{"compound": "SO2 on amorphous HfO2 with 6.7 OH/nm²", "system": "associative (non-dissociative) adsorption at 0.84 nm⁻²", "method": "rev-vdW-DF2//r2SCAN+rVV10", "remark": "not checked against measurements; distant slab atoms move, so it may depend on the cell's size; one small patch, and a learned potential made the glass", "adsorption energy (negative if bound) [eV]": -0.87}
{"compound": "TaF5 adsorbed on α-cristobalite SiO2(101) with 4.9 single silanols per nm²", "system": "coverage 0.61 per nm², intact", "method": "rev-vdW-DF2//r2SCAN+rVV10", "remark": "the same calculation in r2SCAN+rVV10 missed its lab check; counts from the monomer, though the vapour can be largely dimers", "adsorption energy (negative if bound) [eV]": -1.14}
{"compound": "BMe3 adsorbed on bare α-Al2O3(0001)", "system": "associative (non-dissociative) adsorption at 0.73 nm⁻²", "method": "ωB97M-V//r2SCAN+rVV10", "remark": "not checked against measurements", "adsorption energy (negative if bound) [eV]": -0.94}
{"compound": "Zr(NMe2)4 adsorbed on bare InP(110)", "system": "associative (non-dissociative) adsorption at 0.68 nm⁻²", "method": "HSE06-D3//r2SCAN+rVV10", "remark": "the same calculation in r2SCAN+rVV10 missed its lab check", "adsorption energy (negative if bound) [eV]": -2.41}